DFT results

Formula	Case	Functional	Remark	Core-level Zn 2p3/2 binding-energy shift (relative to Zn bonded to 2 C in gaseous ZnEt2) [eV]
non-crystalline InGaZnO4 carrying 6.9 OH per nm² of surface	Zn atom (in C2H5Zn; bonded to C, and to 2 O of the surface) of the adsorbed product of the step O-H* + ZnEt2 → O-ZnEt* + C2H6, surface coverage 0.86 nm⁻²	PBEsol ΔSCF on r2SCAN+rVV10 geometries	not checked against measurements; one small patch, and a learned potential made the glass; the surface is metastable, as it has a lower form; the product may have lower forms	-1.59